DFT results

## AlCuCoRu (space group F4̄3m)
DFT (LDA) results
net magnetization: 0.33 μ_B/atom

## PbZnCo₄ (space group P6̄m2)
DFT (r2SCAN) results
net magnetization: 1.08 μ_B/atom